Simulation summary

crystal; symmetry; system; functional; remark; result
TiTa2Nb3C3; No. 146; substitutional Zr on the Ti site (Zr(Ti)), on 1 of 4 sublattice sites; r2SCAN+D3(BJ)+SOC; -; density of states within about 0.4 eV of the Fermi energy 0.494 states/eV per atom
BaAg2InSe4; No. 121; -; r²SCAN; -; "a 7.274 Å; unit-cell parameter c 8.290 Å"
CoNiSi(001) surface; No. 62; 3.5 Å thin film; HSE; -; magnetic moment 0.86 μ_B/atom
Mg4Pt2GaGe; -; (11-20) surface slab, about 11 Å thick, orientation given in the ordered crystal's axes, with cadmium in place of the outermost magnesium; HISS; doubtful; density of states within about 0.2 eV of the Fermi energy 0.299 states/eV per atom
Pb2CoTeO6; No. 12; substitutional Ni on the Co site (Ni(Co)), on 1 of 4 sublattice sites; r2SCAN+rVV10; -; "M_tot per cell 11 μB; maximum local spin moment 2.633 μB"
FeCo2; No. 160; substitutional Ir on the Co site (Ir(Co)) (16-fold site), on 1 of 16 sublattice sites; vdW-DF-cx; -; "density of states within about 0.4 eV of the Fermi energy 1.146 states/eV per atom; degree of spin polarisation around EF -39.26 %; M_tot per cell 42.58 μB; maximum local spin moment 2.685 μB"
Sc2ZrAl5(100) surface; No. 139; 10.2 Å thin film; GGA-PBEsol; -; computed energy gap 0.00 eV
δ-TiCu; -; -; PBEsol+DMFT; -; "largest local d moment surviving at long times in the paramagnet 0.364 μB; instantaneous d-shell moment (maximum over sites) 1.700 μB; quasiparticle mass enhancement 1.314"
La2Zn5Al3; No. 115; neutral interstitial C atom (C(i)), supercell size: 30 atoms; HSE; -; density of states within about 0.4 eV of the Fermi energy 0.336 states/eV per atom
Ta6WC7; No. 2; neutral interstitial B atom (B(i)), supercell size: 42 atoms; GGA-PBEsol; doubtful: it relaxed to a cell whose proportions differ from the given one's by over 8%; density of states within about 0.4 eV of the Fermi energy 0.324 states/eV per atom
Sr2MnTe2F2; No. 115; -; r²SCAN; -; "a 4.253 Å; unit-cell parameter c 9.518 Å"
Hf2ZrN2; No. 160; neutral Hf vacancy (V(Hf)) (site 1 of 2), vs. pure elements, 35 atoms/cell; r²SCAN; -; energy of formation 3.19 eV
MoPd5; Cmmm; neutral Pd vacancy (site 2 of 3), 36-atom cell, Mo-rich; r²SCAN; -; energy of formation 1.54 eV
ThPt2(001) surface; No. 139; 21.5 Å thin film; r²SCAN; -; surface energy per unit area 1.18 J/m2
Ga5Al2Sb7; I-4m2; Sn substituting for Sb (site 4 of 4), 7.14% Sn; r²SCAN; doubtful: the k-mesh, or the interpolation on it, may be too coarse; ⟨d⟩ from the doped site to its 4 NNs 2.645 Å
scheelite-type scandium vanadate(001) surface; No. 88; 13.2 Å thin film; r²SCAN; -; electron affinity 5.34 eV